DFT results

[the study of doping limits (r²SCAN, against HSE06's band edges)] WZr3N6 (Cmc21): n-type Fermi-level limit below EC = -0.157 eV, VBM-referenced Fermi energy at the hole-doping limit = 1.14 eV
[the study of doping limits (r²SCAN, against HSE06's band edges)] Ba3V2O8 (R-3m): n-type Fermi-level limit below EC = -0.10 eV